{"formula": "wurtzite GaN", "sg": "P63mc", "case": "Sr on Ga's site, charge 0, spin 1/2, about Cs symmetry, nucleus: Ga with 4 N at 1.94 to 2.00 Å, 4.94 Å from the atom with the most spin", "xc": "r2SCAN on HSE06 geometries", "remark": "the isotropic part lacks core polarization; in a test radical the isotropic part was over 25% off the all-electron value", "isotropic ⁶⁹Ga hyperfine coupling a [MHz]": -5.95, "axial ⁶⁹Ga hyperfine coupling b (A∥ = a + 2b) [MHz]": 0.15}
{"formula": "β-Ga2O3", "case": "vacant O site next to O-site C, charge -1, spin 1/2, on the O site with 3 Ga at a mean 1.91 Å and the O site with 4 Ga at a mean 2.01 Å, about Cs symmetry, nucleus: Ga with 3 O at 1.86 to 1.89 Å, with the most spin", "xc": "PBEsol on HSE06 geometries", "remark": "this charge is never the stable one; the isotropic part lacks core polarization", "isotropic ⁶⁹Ga hyperfine coupling a [MHz]": 2911, "axial ⁶⁹Ga hyperfine coupling b (A∥ = a + 2b) [MHz]": 73.7}